Calculated properties

Calculations on rhombohedral SiB2CS2 [R3m, No. 160] (scheme: MBD, parts: layers) with HSE06+MBD (on r²SCAN+rVV10's structures) yield a HSE06+MBD exfoliation energy of 13.5 meV/Å^2.